First-principles data

CaAl2O4 [No. 11] by MPB, on r²SCAN with the gap of HSE06 => min. wavelength for anomalous dispersion (negative β2) in a waveguide 558 nm
PrNdSb4 [C2/m] by DFT-LDA => ρ 7.66 g/cm^3, E_hull (compound itself excluded from the hull) 0 meV per atom, DOS at the Fermi level 0.28 per eV per atom
Ta7W5 [No. 65], (150)-oriented surface by DFT (r2SCAN) => surface formation energy 3.18 J/m2
Mo2SeS3 [No. 156], temperature: 300, mass of: Se, mass: 32.1 by Boltzmann equation in r²SCAN+rVV10, with Se's mass set to 32.1 => relative coherence contribution to the lattice thermal conductivity at 300 K (BTE, r2SCAN, one element's mass changed) 0.07 %, r2SCAN BTE 4ph share of heat-carrying phonon scattering at T = 300 K with mass substitution on one element 1.9 %, mean free path Λ50 at which the normalized cumulative κ_lat reaches 0.5 (r²SCAN BTE, one element's mass modified, T = 300 K) 154.0 nm, lattice thermal conductivity along the a axis at 300 K from the Boltzmann transport equation in r2SCAN with the atomic mass of one element changed 93.20 W/(m K), b-axis lattice thermal conductivity at 300 K (BTE, r2SCAN) with the atomic mass of one element changed 93.20 W/(m K), lattice thermal conductivity along the c axis at 300 K (BTE, r2SCAN, one element's mass modified) 3.29 W/(m K)
Cd5SeS4 [P21], carriers: electrons by hybrid DFT (HSE06) => minimum direct CB1–CB2 splitting near the CBM (HSE06, up to 5 eV) 1.54 eV
ZnBe3Te4 [No. 121] by DFT (r2SCAN) => ρ 5.21 g/cm^3, E_hull (compound itself excluded from the hull) 10 meV per atom, cohesive energy 3.22 eV per atom
Ga2Ge2S5 [No. 33] by DFT (r2SCAN) => r2SCAN-BTE phonon thermal conductivity at 300 K, maximised over all directions 3.56 W/(m K)
CaB2C6 [No. 191] by r²SCAN+rVV10 => K0 143 GPa
BaSrPb2O6 [No. 31], (010)-oriented surface by DFT (r2SCAN) => ionisation energy 6.03 eV
TmOF [P21/c] by DFT (r2SCAN) => E_form -4.31 eV per atom
CsCr2Te4 [No. 10] by r²SCAN+DMFT at 600 K with a fixed double counting, paramagnetic, with an assumed rate for phonons (remark: with mostly assumed scattering) => dc resistivity ρ at T = 600 K (DMFT) 234 micro-ohm cm, DMFT Seebeck coefficient at 600 K -21.2 uV/K
TiTa [No. 129] by DFT (PBEsol) => E_form 0.07 eV per atom
Zr4FePt [I422], (332) surface by DFT (r2SCAN) => surface formation energy 1.84 J/m2
Bi24V2O41 [No. 16] by DFT (r2SCAN) => ρ 8.81 g/cm^3, E_hull (compound itself excluded from the hull) -9 meV per atom, cohesive energy 4.14 eV per atom
Cd4ZnO5 [R3m] by DFT (r2SCAN) => κL along a at 300 K (BTE, r2SCAN) 7.62 W/(m K), r2SCAN lattice thermal conductivity κL in the b direction at 300 K from the phonon Boltzmann equation 7.62 W/(m K), c-axis κ_lat at 300 K from first-principles Boltzmann transport (r²SCAN) 4.41 W/(m K), phonon mean free path at 50% cumulative lattice thermal conductivity at 300 K (BTE, r2SCAN) 19.2 nm, lattice contribution to the thermal conductivity at 300 K (directional average, single isotope per element, r2SCAN + BTE) 6.67 W/(m K), Γ_4ph/Γ_total of heat-carrying phonons (r2SCAN, 300 K) 20.6 %
Sr4Ir3C5 [C2/m] by r²SCAN, for the best-conducting or the mean polarisation => energy ħω_pl of the lowest plasma resonance (highest-conductivity or mean polarisation) 1.51 eV
Hg2WO4 [No. 15], gap: G0W0, wavelength: 589, thickness: 500 by r²SCAN with independent particles and G0W0's gap => variation of the optical absorption onset with polarisation 0.33 eV, optical absorption coefficient α at 589 nm 0.00 per μm, theoretical maximum solar cell efficiency for a film 500 nm thick 0.8 %, electronic contribution to the relative permittivity at the independent-particle level 5.15, Abbe value 15.6
Mg4CdSe5 [No. 36], temperature: 300 by DFT (r2SCAN) => c-axis κ_lat at 300 K from first-principles Boltzmann transport (r²SCAN) 7.91 W/(m K)
TmSc4Ag5 [P4/mmm], spin-orbit: if heavy by DFT (r2SCAN) => r2SCAN square-wire resistivity ρ (w = 8 nm, T = 300 K, any SOC correction included) 27.5 micro-ohm cm
BaMn2O4 [No. 11] by r²SCAN+U => magnetization M 0.00 μB/atom
Ba2NH [No. 166] by r²SCANh => magnetization M 0.00 μB/atom
Li2MoO4 [No. 148] by DFT (r2SCAN) => magnetization M 0.00 μB/atom
KTaS5 [No. 14] by r²SCANh, of the electrons alone, at long wavelengths => optical birefringence 0.538, refractive index 2.263
TiGaGe [Cmcm] by DFT (r2SCAN) => magnetization M 0.00 μB/atom